Computed values

crystal & symmetry & system & method & strain energy [meV atom⁻¹] & uniaxial stress (tension positive) [GPa] \\
\hline
TiTa4Mo & C2/m & +0.75% uniaxial strain along [100] & PET-OMat-S (machine-learned potential) & 0.434 & 1.051 \\
Si (silicon) & C2/m & under uniaxial strain of +1% in the [100] direction & r2SCAN & 0.843 & 1.299 \\